Calculated properties

Ga,Ta-codoped polar orthorhombic Hf0.5Zr0.5O2 (Pca2₁) with 12.5% Ga and 12.5% Ta on the cation sites, stress-free, one quasi-random Hf12Zr12Ga4Ta4O64 cell by LDA (remark: not checked against measurements) → ε∞ (mean) 5.38
α-cristobalite SiO2(101) surface with 4.9 single silanols/nm², etch step (*NH)(*O)2SiF + HF(g) + NH3(g) → (*NH)(*O)SiF2 + *OH + NH3(g) (HF breaking the Si-O back bond, with NH3 as the proton's relay; NH in place of one of the site's O neighbours), 1.63 nm² cell by r2SCAN+rVV10 → ΔZPE of reaction (isolated reactants to isolated products) 0.11 eV
gas-phase dissociation HfCl4(PMe3) → HfCl3(PMe3) + Cl by ωB97M-V//ωB97X-D3(BJ) (remark: not checked against measurements) → BDE at 0 K 5.09 eV
an adlayer of atomic Si on Mo(111), 1.2 nm² cell by optB88-vdW//rev-vdW-DF2 → mean energy of formation per adsorbate from SiH4(g) and H2(g) at 0.8 per nm² -1.71 eV, mean energy of formation per adsorbate from SiH4(g) and H2(g) at 5.8 per nm² -1.87 eV, mean energy of formation per adsorbate from SiH4(g) and H2(g) at 6.7 per nm² -1.67 eV, mean energy of formation per adsorbate from SiH4(g) and H2(g) at 8.3 per nm² -1.40 eV, mean energy of formation per adsorbate from SiH4(g) and H2(g) at 11.6 per nm² -1.10 eV, mean energy of formation per adsorbate from SiH4(g) and H2(g) at 14.1 per nm² -0.94 eV